Calculations on BaAu2O4 (I41/a, No. 88) with PBE0 yield a calculated Eg (direct) of 3.857 eV.
Calculations on Al4NP2Sb (P-4m2, No. 115) (biaxially strained by +0.8% in the (110) plane) with DFT-HSE06 yield a calculated Eg (direct) of 0.767 eV, an E_strained − E_unstrained of 1.175 meV per atom and an avg. in-plane stress (+ = tension) of 1.228 GPa.
Calculations on SnCl3Br (Pmn21) with HLE16 yield a calculated Eg (direct) of 3.505 eV.
With DD-RSH-CAM, we obtain for Zn2SSe (P3m1) (+0.5% biaxial strain in the (0001) plane) a calculated Eg (direct) of 3.129 eV.
With GW (G0W0 from r2SCAN), we obtain for ordered Cd0.2Hg0.6Zn0.2S (R3m, No. 160) (at 0.5 gigapascals) a calculated Eg (direct) of 0.741 eV.
With HSE12s, we obtain for AgIn2AsTe2 (I-4m2, No. 119) a calculated Eg (direct) of 0.576 eV and a harmonic mean of the directional hole effective masses of 0.144 m_0.
Calculations on Cd4PbS3Te2 (R3m, No. 160) with HISS+SOC yield a calculated Eg (direct) of 0.979 eV and a harmonic mean of the directional hole effective masses of 0.292 m_0.
Calculations on SrYCuS3 (Cmcm, No. 63) with HSEsol yield a calculated Eg (direct) of 2.418 eV.
With DFT-r2SCAN, we obtain for KAuS2 (P4/mbm, No. 127) a calculated Eg (direct) of 1.630 eV.
Calculations on CsSnFBr2 (P21/m, No. 11) (at 6 gigapascals) with HSE03+SOC yield a calculated Eg (direct) of 3.472 eV.
Calculations on Ba4P2O (Cmce, No. 64) with DFT-HSE06 yield a calculated Eg (direct) of 1.622 eV.
With DFT-HSE06, we obtain for GaAl3As3Sb (Cm) (-0.5% biaxial strain in the (100) plane) a calculated Eg (direct) of 1.664 eV, an E_strained − E_unstrained of 0.605 meV per atom and an avg. in-plane stress (+ = tension) of -0.802 GPa.